Computed values

We ran r2SCAN with spin–orbit coupling on BiGaS3 in Ama2 and found that its undoped carriers of each sign (900 K) is 9.8e+15 per cm³.
When Li5CrCl8 in Cmmm is calculated with r2SCAN+U and HSE06, the electronic permittivity is 2.98, the ionic permittivity is 5.22, the refractive index is 1.73, the birefringence is 0.039, the reflectance below the gap is 0.071 and the electronic polarisability is 25.2 Å³ per formula unit.
When Ta5Se2 in I4/mmm is calculated with PBEsol with spin–orbit coupling, the plasma energy (a) is 4.1 eV and the plasma energy (c) is 2.2 eV.
When Ba2Cu3O5 in Immm is calculated with r2SCAN, the rms displacement along one axis at 0 K (Ba) is 0.037 Å, the rms displacement along one axis at 0 K (Cu) is 0.042 Å and the rms displacement along one axis at 0 K (O) is 0.062 Å.